Computed values

We ran HSEsol on an indium-on-hafnium substitution next to a niobium-on-hafnium substitution in baddeleyite-type HfO2 (in its lowest form at each charge) (remark: the supercell may bias an open shell's anisotropy; not checked against measurements) and found that its lowest principal value of the defect elastic dipole, q = +1, Fermi energy at the valence-band maximum (expansion positive) is -5.6 eV, its intermediate principal double-force moment of the defect (elastic dipole, positive = expansive), charge +1, Fermi level at the top of the valence band is 0.3 eV and its highest principal component of the elastic dipole tensor, P_max (charge state +1, Fermi level at the valence band maximum, positive for expansion of the host) is 1.7 eV.

We ran PBEsol on HSE06 geometries on a tungsten-on-tin substitution in rutile SnO2 (charge +1, spin 1/2, about D2h symmetry, nucleus: Sn with 6 O at 2.05 to 2.10 Å, 3.22 Å from the atom with the most spin, mean of 2 alike) (remark: sensitive to the k-mesh; the isotropic part lacks core polarization) and found that its isotropic ¹¹⁹Sn hyperfine coupling constant A_iso is -2020 MHz and its anisotropic ¹¹⁹Sn hyperfine coupling constant b (A∥ = a + 2b) is -18.4 MHz.

We ran RPBE on interstitial O hopping along the (111) twin boundary in MnP-type NiSi (remark: not checked against measurements; some host atoms leave their sites in the lowest form) and found that its segregation energy relative to the same defect in bulk NiSi (negative = favourable) is -1.76 eV.

We ran PBEsol on the band of the Si-O stretch of OH bonded to Si (mixed with the motion of the slab's own bonds; bend of OH bonded to Si; the lower in wavenumber of 2 such; 2 modes per cell) at the reacting site after the step Mg-O-H* + HfCl4 → Mg-O-HfCl3* + HCl (earlier: MgCp2 binds at O-H and loses Cp as CpH, then H2O replaces the grafted group's Cp with OH, releasing CpH) on α-cristobalite SiO2(101) with 4.9 single silanols per nm² (1.6 nm² cell) (remark: the product may have lower forms) and found that its d_avg of the bonds involved in the stretching mode is 1.638 Å.

We ran DD-RSH-CAM on Br on Se's site in orthorhombic Sb2Se3 (Pnma) (on the 4c site with 3 Sb neighbours at a mean 2.76 Å) (remark: a lower state may be missing; this method missed its lab check) and found that its (+/−) transition level above the valence band is 1.20 eV and its (+/−) transition level below the conduction band is 0.17 eV.

We ran r2SCAN on cubic Rh (Fm-3m) (in tension along [211], other stresses relaxed) (remark: run without spin, though a magnetic state lies lower at the highest stress) and found that its lateral strain ε_lat parallel to [01-1] at 1% axial extension is -0.3 %, its lateral strain ε_lat parallel to [01-1] at 2.5% axial extension is -0.7 %, its lateral strain ε_lat parallel to [01-1] at 5% axial extension is -1.2 % and its lateral strain ε_lat parallel to [01-1] at 7.5% axial extension is -1.6 %.

When an O atom (bonded to 3 In and 1 Zn; 2.71 Å from the defect) at an O vacancy holding two H (charge +2; as one H on metal and a hydroxyl; the missing O was bonded to 2 In and 2 Zn; nearest metals Zn at 1.9 Å, In at 2.1 Å, Zn at 2.6 Å, In at 3.0 Å and In at 3.6 Å) in amorphous InZnO_x (In/Zn = 1/1) is calculated with r2SCAN (remark: not checked against measurements; a learned potential made the glass; without the cell's charged background, about 0.2 eV higher per unit of positive charge; with the core hole its sign may differ), the O 1s binding energy shift without final-state effects, relative to the O average in the defect-free film is 0.37 eV and the initial-state chemical shift of the O 1s XPS binding energy from the same atom's defect-free value is 0.18 eV.

When the band of the O-H stretch of hydrogen-bonded OH bonded to two Zr (the lower in wavenumber of 2 such; one mode per cell) at the reacting site after the step O-H* + SiMe3(NMe2) → O-SiMe3* + HNMe2 on hydroxylated monoclinic ZrO2(001), with 7.5 bridging OH per nm² (1.1 nm² cell) is calculated with rev-vdW-DF2 (remark: such values missed their lab check in r2SCAN+rVV10; the product may have lower forms), the harmonic frequency ω is 3192 cm^-1.

We ran LDA on wurtzite ZnO with Si on 4.17% of the cation sites and compensating vacancies on 4.17% of the cation sites (stress-free, one quasi-random Zn44Si2O48 cell, uniform polarization reversal through the layered hexagonal structure) (remark: not checked against measurements) and found that its polarisation switching barrier is 104.1 meV per formula unit, its energy difference between the reversed and initial states at fixed dopant positions is 0.0 meV per formula unit and its Psp (half the switching charge along c) is 88.4 μC/cm².

We ran r2SCAN on a platinum-on-aluminum substitution in AlN (net spin 1 μB at charge +2 and 2 μB at charge +1) (remark: such energies were too low in their lab check) and found that its Eem for electron capture at q = +2 (vertical, if radiative) is 4.04 eV and its vertical optical transition energy for hole ionization at q = +2 is 0.87 eV.

When the reaction Si-H* + GaMe3 → Si-Me* + GaHMe2 (ligand's swap with surface hydrogen) on Si(100)-(2×1), with one H on each dimer atom (1.18 nm² cell) is calculated with transition-state theory on HSE06-D3(BJ)//r2SCAN+rVV10 (remark: not checked against measurements), the log10 k for the surface reaction of the adsorbed reactant (k in s⁻¹, 300 °C) is 1.2 and the log10 k for the surface reaction of the adsorbed reactant (k in s⁻¹, 400 °C) is 2.7.

When a hydroxyl's O at interstitial H (charge -1; with two electrons trapped on metals) in amorphous InZnO_x (In/Zn = 2/1) is calculated with r2SCAN ΔSCF (remark: a learned potential made the glass; without the cell's charged background, about 0.2 eV higher per unit of positive charge; most sites may ionize in a larger cell; some sites aren't minima in HSE06; most sites include a lasting rearrangement of the glass; most sites are probably less stable than at charge +1), the O 1s XPS binding-energy shift from the element's mean in the defect-free film (33-site average) is 1.13 eV, the O 1s chemical shift with respect to the average O 1s binding energy in the defect-free film, lowest of 33 sites is 0.45 eV, the O 1s BE shift vs. the defect-free film's O mean (highest of 33 sites) is 1.83 eV, the ΔEB(O 1s) relative to the O average in the defect-free film (mean of the 6 sites coordinated to 2 In) is 1.01 eV, the site-averaged oxygen 1s core-electron binding energy shift (ΔCEBE) for the 7 sites bonded to 2 indium and 1 zinc atoms, relative to the oxygen mean in the defect-free film is 1.35 eV and the ΔEB(O 1s) relative to the O average in the defect-free film (mean of the 6 sites coordinated to 3 In) is 1.06 eV.

When the Mn_Co-N_i pair in cubic Co (Fm-3m) (108-site supercell, 3.96 Å apart, sharing 1 host neighbour, N beside 6 Co) is calculated with r2SCAN, the magnetic moment on the Mn atom is 3.43 Bohr magnetons and the magnetic moment on the N atom is 0.04 Bohr magnetons.

When Al/Ru-terminated RuAl(110) with one Al atom 4.2 Å below the surface replaced by In is calculated with RPBE on rescaled rev-vdW-DF2 geometries (remark: the same calculation in rev-vdW-DF2 missed its lab check on pure metals), the energy change on replacing one aluminum atom with indium drawn from gaseous InH3 less 3/2 H2, the removed atom going to solid aluminum is 0.43 eV.

We ran PBEsol on the band of the C-O stretch of O bonded to C and two Mo (the 2nd highest in wavenumber of 3 such; one mode per cell) at the reacting site after the step Ru(dmbd)(CO)3 → Ru(dmbd)(CO)2* + CO* (dmbd = 2,3-dimethylbutadiene) on Mo(110) with no preadsorbed species (1.1 nm² cell) (remark: the product may have lower forms) and found that its d_avg of the bonds involved in the stretching mode is 1.340 Å.

We ran rev-vdW-DF2 on the band of the symmetric C-H stretch of CH3 bonded to Si (3 modes per cell) at the reacting site after the step SiMe3(NMe2) → SiMe3* + NMe2* on bare InP(110) (1.5 nm² cell) (remark: the product may have lower forms) and found that its harmonic vibrational frequency (intensity-weighted average) is 2907 cm^-1.

We ran r2SCAN on cubic VN (Fm-3m) (in shear on (001) along [110], other stresses relaxed) (remark: in r2SCAN the structure is unstable, or nearly so, even before it's strained; run without spin, though a magnetic state lies lower at the highest stress) and found that its separation of the vanadium–nitrogen neighbours most extended by the load when sheared to 38.5% strain is 2.287 Å, its separation of the vanadium–nitrogen neighbours most extended by the load when sheared to 40.2% strain is 2.317 Å and its separation of the vanadium–nitrogen neighbours most extended by the load when sheared to 42% strain is 2.485 Å.

We ran CCSD(T)//ωB97X-D3(BJ) on the gas-phase dissociative ionization e⁻ + SnH3(NMe2) → SnH3 + NMe2⁺ (rearranged) + 2 e⁻ (remark: not checked against measurements) and found that its minimum energy thermochemically required for the reaction at 0 K is 8.36 eV.

We ran ωB97M-V//r2SCAN+rVV10 on the reaction O-H* + InMe3 → O-InMe2* + CH4 (first ligand exchange) on Ge(100)-(2×1):OH,H with one OH and one H per dimer and the OH groups aligned along one side of the row (1.28 nm² cell) (remark: not checked against measurements) and found that its reactant adsorption energy (negative if bound) is -1.11 eV, its energy change on going from the separated reactants to the separated products is -1.63 eV, its ΔE_rxn from the separated reactants to the adsorbed products, prior to desorption is -1.82 eV and its desorption energy of the gas-phase product is 0.20 eV.

We ran r2SCAN+rVV10//rev-vdW-DF2 on CO-precovered Ir(111) (7.8 CO per nm²) with adsorbed H2 (1.03 nm² cell) (remark: the same calculation in rev-vdW-DF2 missed its lab check on clean surfaces) and found that its adsorbate binding energy (negative = attractive) is -0.03 eV and its E_ads − E_ads(clean surface), positive if weaker is 0.02 eV.

We ran r2SCAN on HSE06 geometries on a sulfur-on-carbon substitution in 4H-SiC (4H polytype, charge +1, spin 1/2, on the hexagonal site of C, about Cs symmetry, nucleus: S with 4 Si at 2.18 to 2.31 Å, part of the defect, 2.31 Å from the atom with the most spin) (remark: the isotropic part lacks core polarization) and found that its ³³S hfcc a_iso is 48.3 MHz and its uniaxial hyperfine constant (A∥ − a)/2 of sulfur-33 is 1.41 MHz.

We ran HSE06 on r2SCAN+rVV10 geometries on wurtzite AlN with Be on 4.17% of the cation sites and Zr on 4.17% of the cation sites (stress-free, one quasi-random Al44Be2Zr2N48 cell, lowest unconstrained path found for polarization reversal in 48 formula units) (remark: not checked against measurements) and found that its polarisation switching barrier is 79.0 meV per formula unit.

We ran rev-vdW-DF2//r2SCAN+rVV10 on the reaction O-Ta(NtBu)(NEt2)2* + H2O → O-Ta(NtBu)(NEt2)(OH)* + HNEt2 (co-reactant's ligand exchange; following O-H* + Ta(NtBu)(NEt2)3 → O-Ta(NtBu)(NEt2)2* + HNEt2; the grafted Ta is bonded to one O and two OH of the surface) on α-Al2O3(0001) bearing 15.3 bridging OH per nm² (hydroxylated) (1.37 nm² cell) (remark: r2SCAN+rVV10 missed its lab check on barriers; a higher saddle may lie on the way; a lower path may exist) and found that its E(TS) − E(adsorbed reactants) is 1.32 eV, its ETS relative to the separated reactants is 0.60 eV and its activation barrier for the reverse reaction, starting from the adsorbed products is 0.65 eV.

We ran HSE06 on r2SCAN geometries on a Ga atom (bonded to 4 O; 3.53 Å from the defect) at interstitial H (charge -1; as H on metal; nearest metals Ga at 1.5 Å, Ga at 2.5 Å, Ga at 2.8 Å, Ga at 3.2 Å and Ga at 3.4 Å) in Ga2O3 in the amorphous state (remark: such values missed their lab check; a learned potential made the glass; usually not the lowest form at this charge) and found that its C_Q (e²qQ/h) of ⁷¹Ga is -17.8 MHz.